DFT results

An O atom (bonded to 1 In, 1 Ga and 1 Zn; 2.95 Å from the defect) at interstitial H (charge -1; as H on metal; nearest metals In at 1.9 Å, In at 2.1 Å, Ga at 2.8 Å, In at 3.0 Å and Ga at 3.0 Å) in non-crystalline In–Ga–Zn oxide with [In]:[Ga]:[Zn] = 1:4:1 was studied in DFT-r2SCAN (remark: such values missed their lab check; a learned potential made the glass; usually not the lowest form at this charge), where its quadrupole coupling C_Q of ¹⁷O equals 5.66 MHz and its field-gradient asymmetry η equals 0.34.
An O atom (bonded to 2 In and 1 Ga at 2.00 to 2.10 Å) in amorphous InGaO_x (In/Ga = 1/2) (defect-free, quenched sample 6) was studied in DFT-r2SCAN (remark: such values missed their lab check; a learned potential made the glass), where its quadrupole coupling C_Q of ¹⁷O equals -3.71 MHz and its field-gradient asymmetry η equals 0.60.
An O atom (bonded to 1 In and 2 Ga at 1.85 to 2.25 Å) in non-crystalline In–Ga–Zn oxide with [In]:[Ga]:[Zn] = 2:3:1 (defect-free, quenched sample 6) was studied in HSE06 on r2SCAN geometries (remark: such values missed their lab check; a learned potential made the glass), where its quadrupole coupling C_Q of ¹⁷O equals 4.28 MHz.
Within DFT-r2SCAN, an O atom (bonded to 2 In and 1 Ga at 1.83 to 2.16 Å) in amorphous InGaO_x (In/Ga = 1/1) (defect-free, quenched sample 7) (remark: such values missed their lab check; a learned potential made the glass) is found to have a quadrupole coupling C_Q of ¹⁷O of 6.15 MHz and a field-gradient asymmetry η of 0.27.
Within HSE06 on r2SCAN geometries, an O atom (bonded to 1 Ga and 2 Zn; 3.17 Å from the defect) at an O vacancy (charge +2; the missing O was bonded to 4 Zn; nearest metals Zn at 1.8 Å, Zn at 2.1 Å, Zn at 2.4 Å, Zn at 2.5 Å and Ga at 3.0 Å) in amorphous GaZnO_x (Ga/Zn = 1/1) (remark: such values missed their lab check; a learned potential made the glass) is found to have a quadrupole coupling C_Q of ¹⁷O of 4.98 MHz.
Within HSE06 on r2SCAN geometries, an O atom (bonded to 3 Ga; 3.19 Å from the defect) at an O vacancy holding one H (charge +1; as H on metal; the missing O was bonded to 1 In and 2 Ga; nearest metals Ga at 1.6 Å, In at 2.3 Å, Ga at 2.7 Å, Ga at 2.9 Å and Ga at 3.2 Å) in amorphous InGaO_x (In/Ga = 1/5) (remark: such values missed their lab check; a learned potential made the glass; includes a lasting rearrangement of the glass) is found to have a quadrupole coupling C_Q of ¹⁷O of 4.19 MHz.
An O atom (bonded to 2 In and 1 Ga; to 2 In and 2 Ga without the defect; 2.67 Å from the defect) at an O vacancy (charge +2; the missing O was bonded to 2 In, 1 Ga and 1 Zn; nearest metals Ga at 2.0 Å, In at 2.1 Å, Zn at 2.2 Å, In at 2.2 Å and In at 3.4 Å) in non-crystalline In–Ga–Zn oxide with [In]:[Ga]:[Zn] = 3:2:1 was studied in HSE06 on r2SCAN geometries (remark: such values missed their lab check; a learned potential made the glass), where its quadrupole coupling C_Q of ¹⁷O equals 3.67 MHz.
An O atom (bonded to 3 Ga; 2.87 Å from the defect) at an O vacancy (charge +2; the missing O was bonded to 2 Ga and 1 Zn; nearest metals Ga at 2.0 Å, Ga at 2.1 Å, Zn at 2.5 Å, Ga at 3.6 Å and Zn at 3.7 Å) in amorphous GaZnO_x (Ga/Zn = 5/1) was studied in HSE06 on r2SCAN geometries (remark: such values missed their lab check; a learned potential made the glass), where its quadrupole coupling C_Q of ¹⁷O equals 4.85 MHz.